Computed values

* Al₂Ca₃P₄ (C2/c, monoclinic): DFT-r2SCAN percent change of axes for 1 percent of volume (a) 0.30, percent change of axes for 1 percent of volume (b) 0.25, percent change of axes for 1 percent of volume (c) 0.44
* Se₂TlY (R-3m, rhombohedral): r2SCAN+rVV10 percent change of axes for 1 percent of volume (a) 0.34, percent change of axes for 1 percent of volume (c) 0.32
* AuScSi (P-6m2, hexagonal): DFT-r2SCAN percent change of axes for 1 percent of volume (a) 0.24, percent change of axes for 1 percent of volume (c) 0.52
* Au₂Lu (I4/mmm, tetragonal): DFT-r2SCAN percent change of axes for 1 percent of volume (a) 0.39, percent change of axes for 1 percent of volume (c) 0.22